According to PET-MAD-S 1.6 (machine-learned potential), AlYScN3 in P3m1, No. 156 has a softest optical mode frequency at q = 0 (negative if unstable) of 151.7 cm⁻¹.
According to rev-vdW-DF2, Sn3GeO4 in Cm, No. 8 (at 3 GPa) has a theoretical band gap Eg of 1.18 eV.